| Crystal | Space group | Case | Functional | Remark | Isotropic ¹⁷⁷Hf hyperfine coupling a [MHz] | Axial ¹⁷⁷Hf hyperfine coupling b (A∥ = a + 2b) [MHz] |
|---|---|---|---|---|---|---|
| monoclinic HfO2 | P21/c | Na on Hf's site, charge -2, spin 1/2, about C1 symmetry, nucleus: Hf with 7 O at 1.94 to 2.28 Å, 2.1 Å from the atom with the most spin | r2SCAN on HSE06 geometries | this charge is never the stable one; the isotropic part lacks core polarization | -18.9 | 1.52 |